First-principles data

According to DFT (PBEsol), Ru7Al (Fm-3m, no. 225) has a shear modulus (Hill average) of 154.6 GPa, a Young's modulus (Hill average) of 396.0 GPa, an elastic constant C11 of 449.1 GPa, an elastic constant C12 of 227.4 GPa, an elastic constant C44 of 193.2 GPa and a Poisson's ratio (Hill average) of 0.281. At the PET-OMat-S (machine-learned potential) level, Rh3AgCu4 (P2/m, no. 10) shows a shear modulus (Hill average) of 64.11 GPa, a Young's modulus (Hill average) of 170.4 GPa, a Poisson's ratio (Hill average) of 0.329, a longitudinal speed of sound in a polycrystal of 4.936 km/s, a transverse speed of sound in a polycrystal of 2.494 km/s and an elastic Debye temperature of 349.5 K.